Simulation summary

NbCuLi₂O₄ (P6̄m2)
functional: PBEsol
atomic volume: 11 Å³/atom

LuScO₃ (P3m1), at 10 GPa
functional: SevenNet-0 (machine-learned potential)
atomic volume: 11 Å³/atom